Computed values

TaVMoSi6 [P2], at 3 GPa
functional: PBE
volume per atom: 13.5 Å^3/atom